Simulation summary

Compound  System  Method  Remark  Result
unsupported 6-cation-layer HfO2 (101) slab cleaved from the tetragonal P42/nmc phase  indexed on a 3.6 × 3.6 × 5.2 Å cell, bare, doped with 1 Al for Hf and 1 interstitial H per 45 Å² cell, dopants in the second cation layer  one-shot HSE06 on r2SCAN+rVV10 orbitals and geometries  not checked against measurements; the doped film is only metastable  E_sol (from α-Al2O3 and H2O, releasing m-HfO2) 0.706 eV per Al
a free-standing (-111) film of 6 cation layers cut from monoclinic (P21/c) ZrO2  bare, doped with 1 Al for Zr and 1 interstitial H per 44 Å² cell, dopants in the second cation layer  PBEsol on r2SCAN+rVV10 geometries  not checked against measurements  E_sol (from α-Al2O3 and H2O, releasing m-ZrO2) 0.845 eV per Al; Δ(E_vac,near − E_vac,far) on doping (faces near to and far from the dopants) 0.15 eV